First-principles data

compound  space group  case  theory  surface energy [J/m²]
LiLuTe2(11-20) slab  No. 164  film thickness 6.3 Å  r2SCAN+D3(BJ)-ATM  0.83